We ran DFT-PBEsol on Al5Ni2 in R-3m, #166 (+1.6% (0001) biaxial strain, out-of-plane dimension fixed) and found that its density of electronic states g(E) within roughly 0.2 eV on either side of the Fermi level is 0.405 states/eV per atom, its strain energy per atom is 5.981 meV/atom and its average in-plane normal stress (+ tensile, − compressive) is 3.782 GPa.